amorphous InGaZnO_x (In/Ga/Zn molar ratio 2/1/1), O atom (bonded to 2 In, 1 Ga and 1 Zn; 3.39 Å from the defect) at interstitial H (charge -1; as H on metal; nearest metals Zn at 1.6 Å, In at 1.8 Å, In at 3.2 Å, In at 3.4 Å and Ga at 3.5 Å) by HSE06 on r2SCAN geometries (remark: such values missed their lab check; a learned potential made the glass; usually not the lowest form at this charge; includes a lasting rearrangement of the glass) -> ¹⁷O quadrupolar coupling constant C_Q -2.78 MHz
amorphous InGaZnO4 with an amorphous SiO2 overlayer, Ga atom (bonded to 4 O at 1.83 to 1.90 Å; 2.4 Å from the defect's centre; 6.0 Å into the amorphous InGaZnO4 from the interface) at an O vacancy with added H (charge +3; 6.3 Å into the amorphous InGaZnO4 from the interface) in a stack by HSE06 ΔSCF (remark: atoms' shifts narrowly missed their lab check; one small model of the interface; includes a wider rearrangement of the stack; atoms move off their sites; the passivant doesn't stay bonded at the defect) -> ΔE_B(Ga 2p) relative to the same atom in the defect-free system 0.98 eV
amorphous InGaZnO_x (In/Ga/Zn molar ratio 10/1/1), O atom (bonded to 4 In; 2.26 Å from the defect) at an O vacancy holding two H (charge +2; as one H on metal and a hydroxyl; the missing O was bonded to 4 In; nearest metals In at 2.1 Å, In at 2.2 Å, In at 2.3 Å, In at 2.3 Å and In at 3.4 Å) by LAK on r2SCAN geometries (remark: such values missed their lab check; a learned potential made the glass) -> ¹⁷O quadrupolar coupling constant C_Q 2.62 MHz
InGaZnO4 in the amorphous state, O atom (neighbours Ga at 1.85 Å (which has 4 O), Zn at 1.97 Å (4 O), Zn at 1.98 Å (4 O); 6.16 Å from the defect) at an O vacancy holding one H (charge 0; as H on metal; the missing O was bonded to 3 In and 1 Zn; nearest metals In at 2.1 Å, Zn at 2.3 Å, In at 2.5 Å, In at 2.8 Å and Ga at 3.0 Å) by HSE06 on r2SCAN geometries (remark: a learned potential made the glass; this form is never the stable one in HSE06) -> atomic s spin population ρ_s in the PAW sphere 0.008 electrons, p spin population ρ_p inside the atom's PAW sphere 0.051 electrons
Si, substitutional Se impurity by r2SCAN with HSE06 band edges -> ZPL (e⁻ capture at q = +2) 0.70 eV
β-Si3N4, Na dopant on a Si site, charge -3, no free-carrier scattering, 1e20 defects/cm³, averaged over directions by PBEsol (partly with r2SCAN force constants) + T-matrix and Boltzmann transport (remark: the same calculation in r2SCAN missed its lab check on dopants that give free carriers; this method makes the pure crystal's conductivity far too high) -> lattice thermal conductivity at 300 K with defect scattering from the mass difference only 161 W/m-K
reaction MoOF4(g) + 1/2 (CH3)2NNH2(g) → Mo(s) + CO(g) + 1/2 N2(g) + 4 HF(g) by r2SCAN+rVV10//rev-vdW-DF2 (remark: this method missed its lab check, putting depositions too far uphill) -> electronic energy change of the reaction, ΔE 3.44 eV, Gibbs free energy of reaction at 200 °C and 1 bar partial pressure of each gas 0.52 eV, Gibbs free energy of reaction at 300 °C and 1 bar partial pressure of each gas -0.04 eV, Gibbs free energy of reaction at 400 °C and 1 bar partial pressure of each gas -0.60 eV
gaseous GaCl(NHtBu), name: (tert-butylamido)chlorogallium by ωB97M-V//ωB97X-D3(BJ) (remark: not checked against measurements) -> EA_adiab 2.37 eV